Calculated properties

With HSE06 hybrid DFT, we obtain for the B(1s) photoemission peak of CrB-type niobium monoboride (Cmcm, no. 63) a BE relative to EF of 187.86 eV.
With r2SCAN+rVV10, we obtain for Ca₅Bi₃F (I4/mcm, no. 140) (temp. 600 K) a 3rd-order/2nd-order force ratio in percent for thermal displacements with classical statistics of 26, a 100 × τ_4ph⁻¹/τ_total⁻¹ for heat-carrying modes of 19 and a Wigner coherence term as a percentage of total κL of 31.
With r2SCAN meta-GGA, we obtain for Ac₂BiIrO₈ (P-1, no. 2) a calculated energy gap of 0.94 eV.
With r2SCAN meta-GGA, we obtain for BaLa2In2S7 (Pbam) a total (electronic + ionic) dielectric constant of 23.9.